DFT results

Within WC, a sheet of WMoSe3Te is found to have a calculated energy gap of 1.34 eV.
monoclinic HfO5W (space group No. 8) was studied in GGA-PBEsol (remark: doubtful), where its CBM effective mass equals 0.67 m₀.
C14 Al2Hf (space group No. 194) was studied in GGA-PBEsol, where its average volume per atom equals 17.0 Å³/atom.
monoclinic BaO12Sb4Sr (space group No. 10) was studied in RPBE (remark: doubtful: it includes the strain energy of another functional's geometry), where its E_form equals -1.74 eV/atom.